Computed values

The reaction [C4H10O2Si]H* + HfCp(NMe2)3 → [C4H10O2Si]Hf(C5H5)(NMe2)2* + HNMe2 (HfCp(NMe2)3 = (cyclopentadienyl)tris(dimethylamido)hafnium) at a full inhibitor layer of butyltrihydroxysilane (bound by Si(nBu)(OH)3 + H* → SiC4H11O2* + H2O; 2.8 per nm²) on amorphous SiO2 film surface with an areal OH density of 4.1/nm² (10 Pa gas pressure, 1.45 nm² cell) was studied in transition-state theory on r2SCAN+rVV10 (remark: not checked against measurements; from a constrained structure, not a true saddle; one patch of a glass that a learned potential made; the slab has a lower form; the true top may be higher; with estimated vibrations), where its log10 of the site-normalized net reaction rate in s⁻¹ at 150 °C, with competing channels neglected equals -2.3, its log10 of the site-normalized net reaction rate in s⁻¹ at 250 °C, with competing channels neglected equals -2.9 and its log10 of the site-normalized net reaction rate in s⁻¹ at 350 °C, with competing channels neglected equals -3.2.

Within r2SCAN+rVV10, the etch step (*N)2(*NH)SiF + HF(g) + H2O(g) → (*N)2SiF2···*NH2 + H2O(g) (HF adding across the Si-N back bond (to *NH), with H2O as the proton's relay; biaxially strained by +4%) on β-Si3N4(0001) with surface group densities of 6.0 nm⁻² for NH2 and 6.0 nm⁻² for NH (periodic slab with a lateral area of 1.62 nm²) (remark: not checked against measurements) is found to have a coadsorption energy E_coads of both reactant molecules (negative = bound) of -1.24 eV, an E_rxn (non-interacting products minus non-interacting reactants) of -0.07 eV, a ΔE (separated reactants → adsorbed products) of -0.74 eV and a desorption energy of the gas-phase product of 0.67 eV.

Within DD-r2SCAN, a Mg_Zn-V_O pair in IGZO [P2/m, No. 10] (cation-ordered cell, O site with 3 In + 1 Zn neighbours and average bond length 2.12 Å, M = 0 μB at charge +2, M = 1 μB at charge +1) (remark: one charge is never the lowest (negative U); the pair isn't bound at some charges) is found to have a ΔQ (+2/+1) of 4.24 amu^½ Å and a largest shift in atomic position between the relaxed +2 and +1 charge states of 0.25 angstrom.

electron-impact ion-pair formation from gas-phase PdF4 giving PdF3⁺ and F⁻ was studied in CCSD(T)//ωB97X-D3(BJ) (remark: not checked against measurements; a ground state's spin is unsure), where its thermodynamic threshold (T = 0 K) equals 10.45 eV.

Within r2SCAN+rVV10, the reaction Si-CH3 + HBr → Si-Br + CH4 of one molecule with one Si-CH3 bond in organosilicate glass (SiCOH) with two methyl groups to three Si (modelled as Si27C18O45H54) (at one 1.83 Å bond picked for a low transition state, with the attacked Si bonded to 3 O and 1 C, and the leaving C to 3 H and 1 Si at angles of 110°, 110° and 113° to the bond, before the molecule comes) (remark: the glass is a bond-switching model) is found to have a net charge on the attacked Si by Bader partitioning of 3.16 e and a Bader charge on the leaving C atom of -0.77 e.

Ti(CH3)(ads) → Ti(CH2)(ads) + H(ads) on TiN(100) with mixed N/Ti termination was studied in harmonic transition-state theory on RPBE//rev-vdW-DF2 (remark: the program warned about an electronic state; the barrier may be too low, as DFT didn't follow the whole path), where its base-10 logarithm of the forward reaction rate constant in s⁻¹ at 200 °C equals 5.9, its base-10 logarithm of the forward reaction rate constant in s⁻¹ at 300 °C equals 7.3, its base-10 logarithm of the forward reaction rate constant in s⁻¹ at 400 °C equals 8.3 and its log10 of the reverse rate constant in s⁻¹ at 300 °C, per site at unit coverages equals 13.1.

An O atom (bonded to 1 Si at 1.59 Å and 1 Hf at 1.99 Å with an angle of 130°; bonded to the added Hf; 1.9 Å into the amorphous SiO2 from the interface) at interstitial Hf (charge +4; 1.4 Å into the amorphous SiO2 from the interface) in a stack of monoclinic HfO2(001)/amorphous SiO2 stack was studied in HSE06 (remark: one small model of the interface; includes a wider rearrangement of the stack; atoms move off their sites), where its ground-state O partial charge from intrinsic atomic orbitals equals -0.85 e.

Within rev-vdW-DF2, SiI2OCH(CH2N(CH3)2)(CH3)* → dmap* + SiI2* on Si-terminated NiSi2(111) (dmap: 1-dimethylamino-2-propoxide) (remark: the saddle has no imaginary mode on a rigid slab; a reactant or product has no intact minimum) is found to have an O-Si bond length in the transition state (breaking bond) of 1.92 angstrom, a net QTAIM charge on the adsorbate in the transition state of -0.57 e and a ΔE_ZPE‡ for the forward reaction of -0.04 eV.